First-principles data

Ba2CuZrTe5 (space group Cmc21)
functional: r2SCAN+rVV10
centroid of the occupied Te 5s PDOS (EF = 0): -10.50 eV
Te 5p orbital occupancy per atom: 4.9
centroid of the occupied Te 5p PDOS (EF = 0): -2.05 eV

YbAu₂Si₂ (ytterbium gold silicide) (space group I4/mmm)
functional: DFT-r2SCAN
L* value: 72
CIELAB red-green coordinate a*: 0.00
b*: -5
CIE 1976 a,b chroma: 5

intermetallic BaCa₂Zn (space group P4mm)
functional: DFT-r2SCAN
imaginary part of the interband dielectric function at 0.5 eV: 53
imaginary part of the interband dielectric function at 0.75 eV: 46
imaginary part of the interband dielectric function at 1 eV: 33
imaginary part of the interband dielectric function at 1.25 eV: 26
imaginary part of the interband dielectric function at 1.5 eV: 17
imaginary part of the interband dielectric function at 2 eV: 7.6

Sr₂RhCu₃As₄ (strontium rhodium copper arsenide) (space group P4̄m2)
functional: DFT-r2SCAN
λ_dip (reflectance): 460 nm
reflectance at the local minimum of the reflection spectrum: 33 %

CsCaInS₃ (cesium calcium indium sulfide) (space group Cmcm)
functional: r2SCAN+rVV10
electron effective mass: 0.39 m0

RhTe6Br3 (space group R-3c)
functional: r2SCAN+rVV10
electron density-of-states effective mass: 1.2 m0
CB effective density of states at 300 K: 3.1e+19 cm⁻³
energy separation to the next conduction band: 0.00 eV
hole eff. mass: 0.92 m0
effective hole mass for density of states calculations: 1.5 m0
effective density of states for holes at T = 300 K: 4.4e+19 cm⁻³

Fr3MoCl6 (space group P-31c)
functional: r2SCAN+U+rVV10
Mo 4d orbital occupancy per atom: 4.5
mean energy of the filled molybdenum 4d states measured from the valence band edge: -2.28 eV
Cl 3p orbital occupancy per atom: 5.6
mean energy of the filled chlorine 3p states measured from the valence band edge: -1.84 eV

intermetallic MnNi₆Sn (space group P6̄m2)
functional: DFT-r2SCAN
small-sphere absorption in water over the 400–700 nm range: 17 μm²/μm³
small-sphere absorption in water over the 700–1350 nm range: 4.1 μm²/μm³

Ti3Rh2IrGa3 (space group P-62m)
functional: DFT-r2SCAN
EFG Vzz (Ti): 1.12 ×10²¹ V/m²
η of the EFG at Ti: 0.84
magnitude of e²qQ/h at the Ti site: 6.72 MHz
maximum titanium nuclear quadrupole resonance (NQR) frequency: 1.33 MHz
EFG Vzz (Rh): 9.96 ×10²¹ V/m²
η of the EFG at Rh: 0.00

SrMgCu2Zn2 (space group P-3m1)
functional: DFT-r2SCAN
average Bader volume per Sr atom: 21.0 Å^3
average Bader volume per Mg atom: 6.1 Å^3
average Bader volume per Cu atom: 22.3 Å^3
average Bader volume per Zn atom: 22.2 Å^3

La2ZnIn (space group Fm-3m)
functional: DFT-r2SCAN
total magnetic moment per atom: 0.17 Bohr magnetons per atom

Sr₂Zn₄SnGe₃ (strontium zinc tin germanide) (space group P4̄m2)
functional: DFT-r2SCAN
Sr 4d projected DOS at the Fermi level (states/eV per Sr atom): 0.10
Zn 3d projected DOS at the Fermi level (states/eV per Zn atom): 0.008
Sn 5s projected DOS at the Fermi level (states/eV per Sn atom): 0.047
Sn 5p projected DOS at the Fermi level (states/eV per Sn atom): 0.26
Ge 4s projected DOS at the Fermi level (states/eV per Ge atom): 0.023
Ge 4p projected DOS at the Fermi level (states/eV per Ge atom): 0.26